{"compound": "α-cristobalite SiO2(101) with 4.9 single silanols per nm²", "system": "band of the antisymmetric C-H stretch of CH2 bonded to C and N (one mode per cell) at the reacting site after the step O-H* + SiMe3(NEt2) → O-SiMe2(NEt2)* + CH4, 1.6 nm² cell", "method": "rev-vdW-DF2", "remark": "such values missed their lab check in r2SCAN+rVV10; the product may have lower forms", "harmonic vibrational frequency [cm⁻¹]": 2980}
{"compound": "(2×1) reconstruction of clean Si(001)", "system": "band of the C-Si stretch of SiH3 bonded to C (mixed with the skeletal bend at C bonded to four Si; one mode per cell) at the reacting site after the step SiH4(g) → SiH3* + H* (at the two atoms of one dimer (bare Si and bare C)), 2.4 nm² cell", "method": "rev-vdW-DF2", "remark": "another conformer than in r2SCAN+rVV10; the product may have lower forms", "harmonic vibrational frequency [cm⁻¹]": 723}
{"compound": "hydroxylated m-HfO2(-111) surface (OH coverage: 2.3 nm⁻² terminal, 2.3 nm⁻² bridging)", "system": "band of the Si-O stretch of O bonded to Hf and Si (one mode per cell) at the reacting site after the step O-H* + SiMe3Cl → O-SiMe3* + HCl, 1.3 nm² cell", "method": "rev-vdW-DF2", "remark": "such values missed their lab check in r2SCAN+rVV10; the product may have lower forms", "harmonic vibrational frequency [cm⁻¹]": 919}
{"compound": "β-Si3N4(0001) covered with NH2 (6.0 nm⁻²) and NH (6.0 nm⁻²)", "system": "band of the wag of NH2 bonded to Si (mixed with the bend of NH bonded to two Si; one mode per cell) at the reacting site after the step Ru(chd)(CO)3 → Ru(chd)(CO)2* + CO (chd = 1,3-cyclohexadiene), 1.5 nm² cell", "method": "PBEsol", "remark": "such values missed their lab check in r2SCAN+rVV10; the product may have lower forms; less sure, as it couples to atoms that were held", "harmonic vibrational frequency [cm⁻¹]": 709}